DFT results

Calculations on ZnInCsSe2 (Cmme) with LDA+SOC yield an average volume per atom of 30.9 Å³ per atom.